| formula | symmetry | theory | shear modulus (VRH average) [GPa] | E<sub>VRH</sub> [GPa] | elastic constant C<sub>11</sub> [GPa] | elastic constant C<sub>12</sub> [GPa] | elastic constant C<sub>13</sub> [GPa] | elastic constant C<sub>33</sub> [GPa] |
|---|---|---|---|---|---|---|---|---|
| GaMg2Ge | R3m | PET-OMat-S (machine-learned potential) | 7.47 | 21.16 | 63.93 | 36.44 | 34.09 | 48.61 |